Formula; Space group; Method; Result
C₁₁H₁₃NO₂; C2, monoclinic; r²SCAN + SOC; "VB spin splitting 0.00 meV; spin-splitting energy ΔE (CB) 0.00 meV"
magnesium nickel oxide MgNiO₃; R-3, rhombohedral; r²SCAN + SOC; "VB spin splitting 0.00 meV; coefficient α of the SOC-induced valence-band spin splitting 0.00 eV Å; spin-splitting energy ΔE (CB) 0.00 meV; spin-splitting strength α in the conduction band 0.00 eV Å"
SrTeS₃; Pna2₁, orthorhombic; r²SCAN + SOC; "VB spin splitting 13 meV; coefficient α of the SOC-induced valence-band spin splitting 0.34 eV Å; spin-splitting energy ΔE (CB) 21 meV; spin-splitting strength α in the conduction band 0.56 eV Å"
silver indium sulfide AgInS₂; R3m, rhombohedral; r²SCAN + SOC; "VB spin splitting 28 meV; spin-splitting energy ΔE (CB) 0.00 meV; spin-splitting strength α in the conduction band 0.09 eV Å"
cesium titanium chloride Cs₃TiCl₇; P4/mbm, tetragonal; r²SCAN + SOC; "VB spin splitting 0.00 meV; coefficient α of the SOC-induced valence-band spin splitting 0.00 eV Å; spin-splitting energy ΔE (CB) 0.00 meV; spin-splitting strength α in the conduction band 0.00 eV Å"
Mg2RhO2(BO3); Pbam; r²SCAN + SOC; "VB spin splitting 0.00 meV; coefficient α of the SOC-induced valence-band spin splitting 0.00 eV Å; spin-splitting energy ΔE (CB) 0.00 meV; spin-splitting strength α in the conduction band 0.00 eV Å"
C₇H₁₀O₅; P2₁, monoclinic; r²SCAN + SOC; "VB spin splitting 0.00 meV; spin-splitting energy ΔE (CB) 0.00 meV"
InTiTaO6; P-31c; r²SCAN + SOC; "VB spin splitting 0.00 meV; coefficient α of the SOC-induced valence-band spin splitting 0.00 eV Å; spin-splitting energy ΔE (CB) 0.00 meV; spin-splitting strength α in the conduction band 0.00 eV Å"